Relaxed structures from a DFT study of the gas-phase oxidative addition Ru(PhEt) + HF → RuH(PhEt)F; PhEt: ethylbenzene

They can include metastable forms and fragments. Learned potentials proposed many of the starting structures.

A free molecule (8 C, 1 F, 11 H and 1 Ru atoms, singlet), relaxed in ωB97X-D3(BJ):
21
pbc="F F F"
Ru 1.024 -0.319 1.085
C -1.311 2.276 -0.058
H -2.128 3.001 -0.192
H -0.396 2.729 -0.47
H -1.143 2.114 1.017
C -1.651 0.955 -0.757
H -2.614 0.574 -0.384
H -1.774 1.118 -1.842
C -0.603 -0.112 -0.552
C 0.77 0.135 -0.94
H 1.03 1.095 -1.393
C 1.778 -0.87 -0.844
H 2.788 -0.663 -1.2
C 1.5 -2.046 -0.119
H 2.287 -2.768 0.1
C 0.218 -2.171 0.491
H 0.032 -3.008 1.168
C -0.864 -1.277 0.16
H -1.852 -1.441 0.595
F 0.4 0.863 2.472
H 2.507 -0.187 1.664
